First-principles data

According to RPBE, HI adsorbed on the bare (0001) facet of Ru (adsorbed as the whole molecule, 0.99 per square nanometre) (remark: at best metastable, as a reacted form is lower in r2SCAN+rVV10) has a d_min(I_ads-Ru_surf) of 2.75 Å.